First-principles data

formula, system, theory, remark, "E_slab+ads − E_slab − E_ads,free [eV]"
bis(1-dimethylamino-2-methyl-2-propoxo)tin adsorbed on α-cristobalite SiO2(101) with 4.9 single silanols per nm², "adsorbed without dissociation, 0.61/nm²", ωB97M-V//r²SCAN+rVV10, "the same calculation in r2SCAN+rVV10 missed its lab check; partly dissociated, with a bond stretched by over 18%", -1.45